monoclinic Sn$_{3}$Pb$_{3}$Se$_{2}$Te$_{4}$ (space group #8)
functional: r²SCAN+rVV10
Pb-site bond length averaged over the 6 nearest neighbours: 3.188 Å

monoclinic ordered Ba$_{0.5}$Sr$_{0.5}$PbSe$_{2}$ (space group #10)
functional: r2SCAN
Pb-site bond length averaged over the 6 nearest neighbours: 3.138 Å

Sn2PbTe3 (space group C2/c)
functional: r2SCAN
Pb-site bond length averaged over the 6 nearest neighbours: 3.245 Å

monoclinic SrPb$_{5}$Se$_{6}$ (space group #12)
functional: HSE06
Pb-site bond length averaged over the 6 nearest neighbours: 3.094 Å